Computed values

- amorphous Si3N4 with 4.3 NH2 and 4.3 NH per nm², (benzene)(1,3-cyclohexadiene)ruthenium adsorbed on a full inhibitor layer of acetic acid (bound by AcOH + NH2* → C2H3O2* + NH3; 4.3 per nm²), less one molecule per cell,, 1.16 nm² cell, gas at 10 Pa: transition-state theory on optB88-vdW//r²SCAN+rVV10 (remark: not checked against measurements; one patch of a glass that a learned potential made; the slab has a lower form; with estimated vibrations) log10 of the equilibrium fractional coverage by the intact molecule, ignoring reactions (250 °C) -4.8
- layered Ruddlesden-Popper perovskite Sr₄Ti₃O₁₀, (001) film at 0% biaxial strain, space group Cmce, the ideal Ruddlesden-Popper cell's axes a ≤ b, single domain at 0 K and fixed strain: LDA (remark: the same calculation in r2SCAN+rVV10 missed its lab check) mean static permittivity 148, static permittivity normal to the film 35.5, static permittivity along a 204, static permittivity along b 204, static permittivity along c 35.5
- BHOC(CH₃)(CHC(CH₃)(O))* on Co(0001): rev-vdW-DF2 (remark: this method missed its lab check) formation energy (against BH3(g), H2O(g), CH4(g) and H2(g)) 2.21 eV
- zinc-blende ZnTe, substitutional aluminum impurity at the zinc site (Al_Zn): r²SCAN+rVV10 with HSE06 band edges (remark: a charge may not be stable; a further charge may be stable; this method missed its lab check) highest stable charge 1 e, lowest stable charge -1 e
- AlCl on Al-terminated Al₃Ti(110): rev-vdW-DF2 shortest bond from adsorbate Al to surface Ti 2.53 Å, shortest bond from adsorbate Al to surface Al 2.91 Å, Al-Cl bond length within the adsorbate 2.12 Å
- Cr-for-Hf substitution in a freestanding 1T-phase HfS₂ monolayer: HSE (remark: a carrier spreads over the cell; such sites, shapes and spins missed their lab check) distance from the Cr atom to its nearest neighbour, S (charge 0) 2.47 Å, Bader charge of the Cr atom (charge 0) 1.43 e
- the reaction Ti(cyclo[CCHCHCHCH])(Cp)* → Ti(Cp)* + cyclo[CCHCHCHCH]* on Si-terminated C54-TiSi2(111): optB88-vdW//rev-vdW-DF2 (remark: the same calculation in rev-vdW-DF2 missed its lab check) activation barrier from the adsorbed reactant 1.04 eV
- the gas-phase reaction HfCp(OMe)3 → HfCp(OMe)2 + OMe: a collision-limit estimate on PBE0-D3(BJ) (remark: not checked against measurements) log10 of an upper bound on the high-pressure rate constant in s⁻¹ (200 °C) -29.8, log10 of an upper bound on the high-pressure rate constant in s⁻¹ (300 °C) -21.2, log10 of an upper bound on the high-pressure rate constant in s⁻¹ (400 °C) -15.2
- cubic Ru in Fm3̄m, decohesion between adjacent (100) planes, cut between atomic planes 1.89 Å apart: r²SCAN+rVV10 on r²SCAN geometries (remark: not checked against measurements; r2SCAN probably overstates the clean faces' magnetism) relaxed work of separation (both faces together, in the 1×1 cell) 7.30 J/m², rigid work of separation (both faces together, unrelaxed) 7.60 J/m², peak traction (in rigid separation, estimated at r2SCAN's peak opening) 45.9 GPa
- gaseous TaFCl⁻, triplet, anion of: chlorofluorotantalum: ωB97X-D3(BJ) (remark: a ground state's spin is unsure) Hirshfeld charge on the Ta atom -0.34 e, Hirshfeld charge on the F atom -0.31 e, Hirshfeld charge on the Cl atom -0.36 e, Hirshfeld spin population on the Ta atom 1.99, Hirshfeld spin population on the F atom 0.00, Hirshfeld spin population on the Cl atom 0.01
- Al,W-codoped polar orthorhombic Hf₀.₅Zr₀.₅O₂ (Pca2₁) with 6.25% Al and 3.12% W on the cation sites, stress-free, one quasi-random Zr15Hf14Al2WO64 cell: GGA-PBEsol mean static permittivity (at fixed strain) 25.5, static permittivity along the long axis a (at fixed strain) 20.9, static permittivity along b (at fixed strain) 28.2, static permittivity along the polar axis c (at fixed strain) 27.5
- single Ru-for-Co substitution 1.9 Å under the mixed Co–Si termination of CoSi₂(110): RPBE on rescaled rev-vdW-DF2 geometries (remark: the same calculation in rev-vdW-DF2 missed its lab check on pure metals; metastable, as the impurity lies lower away from the site) substitution energy (Ru taken from solid Ru, Co returned to ferromagnetic solid Co) 0.66 eV, segregation energy (from the like site 3.8 Å deep, negative if this site is favored) -0.05 eV
- 4H-SiC in P63mc, S on C's site next to interstitial O, 4H polytype, charge 0, Cs symmetry, atom: the defect's O, with 3 Si as neighbours: r²SCAN (remark: the structure may be metastable in r2SCAN) single-atom (Einstein) wavenumber (stiffest axis, with all other atoms held) 772 cm-1, single-atom (Einstein) wavenumber (middle axis, with all other atoms held) 686 cm-1, single-atom (Einstein) wavenumber (softest axis, with all other atoms held) 446 cm-1
- surface reaction C₂H₄_ads → CH₂CH_ads + H_ads on Rh(111) with 4.0 × 10¹⁴ cm⁻² of preadsorbed CH, 1.01 nm² cell: harmonic transition-state theory on optB88-vdW//rev-vdW-DF2 (remark: the same calculation in rev-vdW-DF2 missed its lab check on clean surfaces' barriers) log10 of the forward rate constant in s⁻¹ (200 °C) 9.0, log10 of the forward rate constant in s⁻¹ (300 °C) 9.6, log10 of the forward rate constant in s⁻¹ (400 °C) 10.0, log10 of the backward rate constant in s⁻¹ (300 °C, per site at unit coverages) 9.2
- alpha-quartz SiO₂ in P3₂21, substitutional boron impurity at the silicon site paired with a copper interstitial (B_Si–Cuᵢ), charge +1, C1 symmetry, local vibrational mode: the highest of 3: HSE06 at r²SCAN's lattice (remark: its lab check passed, but had no case like this; may lie within the host's longitudinal optical band) harmonic wavenumber 1287 cm-1
- amorphous InGaZnO₄ quenched at 270 K/ps, In atom (bonded to 5 O at 2.07 to 2.34 Å), defect-free, quenched sample 8: HSE06 on r²SCAN geometries (remark: such values missed their lab check, which had only other elements; a learned potential made the glass) quadrupole coupling C_Q of ¹¹⁵In 223 MHz
- MoSSe/WSe₂ heterobilayer with AbA CbC stacking (top layer Se-Mo-S from the bottom up), sites lettered from the bottom, anions in capitals, strained to a common lattice: rev-vdW-DF2 (remark: not checked against measurements; sensitive to the choice of valence shells) energy relative to AbA BaB stacking 27.84 meV per unit cell, interlayer spacing between the facing atomic planes 3.313 Å
- Si(100)-2×1 with each dimer capped by one NH₂ and one H and all NH₂ aligned along one side of the row, etch step (*Si)2(*SiH)Si(NH2) + HBr(g) → (*Si)2SiBr(NH2) + *SiH2 (HBr breaking the Si-Si dimer bond), 1.18 nm² cell: r²SCAN+rVV10 Si-Br distance at the transition state (a bond that the reaction forms) 3.41 Å, Si-H distance at the transition state (a bond that the reaction forms) 1.77 Å, Br-H distance at the transition state (a bond that the reaction breaks) 1.90 Å, Si-Si distance at the transition state (a bond that the reaction breaks) 2.85 Å, lower bound on the transition state's imaginary frequency 585 cm-1
- tetragonal (P42/nmc) ZrO₂ doped with Sn on 6.25% of the cation sites, plus uncompensated vacancies on 3.12% of the O sites, stress-free, one quasi-random Zr30Sn2O62 cell: HSE (remark: not checked against measurements) calculated band gap (counting any defect levels) 3.75 eV
- the aqueous cleavage of the Si-N bond of Si(NH2)2F-NH2 (a cluster model of silicon nitride) by OH⁻, 3 further explicit waters, etchant at 1 mol/L, associative path: PBE0-D3(BJ)/SMD//B3LYP-D4 (remark: this method missed its lab check) Gibbs energy of the reactant complex relative to the separated reactants (25 °C) 25.9 kJ/mol, Gibbs energy of the first transition state relative to the separated reactants (Si-O forms and H transfer, 25 °C) 64.2 kJ/mol, Gibbs energy of the first intermediate relative to the separated reactants (adduct, 25 °C) 4.7 kJ/mol, Gibbs energy of the second transition state relative to the separated reactants (H transfer, 25 °C) 6.2 kJ/mol, Gibbs energy of the second intermediate relative to the separated reactants (adduct, 25 °C) -2.6 kJ/mol, Gibbs energy of the third intermediate relative to the separated reactants (adduct, 25 °C) -4.2 kJ/mol
- transition state of the gas-phase oxygen transfer CuCl + N2O → CuOCl + N2, singlet path: ωB97X-D3(BJ) (remark: spin-contaminated) magnitude of the imaginary frequency 707 cm-1, Cu-N distance (additional bond between the two reactants) 2.04 Å, Cu-N Mayer bond order (additional bond between the two reactants) 0.39, total Hirshfeld charge on the first reactant's atoms 0.18 e, magnitude of the net spin population on the first reactant's atoms 0.56
- the gas-phase protolysis Al(CH3)2Cl + CH3OH → Al(CH3O)(CH3)Cl + CH4: r²SCAN-D4//ωB97X-D3(BJ) reaction enthalpy at 298 K -143.8 kJ/mol
- elementary step CCHCHCH(O)CC* + * → CCHCHCHO* + C2* on Mo(321): r²SCAN+rVV10//rev-vdW-DF2 (remark: the same calculation in rev-vdW-DF2 missed its lab check; the barrier may be too low, as DFT didn't follow the whole path) activation barrier from the adsorbed reactant 0.43 eV
- wurtzite AlN, substitutional germanium impurity at the aluminum site (Ge_Al), charge 0, spin 1/2, about Cs symmetry, nucleus: Al with 4 N at 1.89 to 1.91 Å, 2.94 Å from the atom with the most spin, mean of 2 alike: PBEsol on HSE06 geometries (remark: this charge is never the stable one; the isotropic part lacks core polarization) isotropic ²⁷Al hyperfine coupling a -5.98 MHz, axial ²⁷Al hyperfine coupling b (A∥ = a + 2b) 1.11 MHz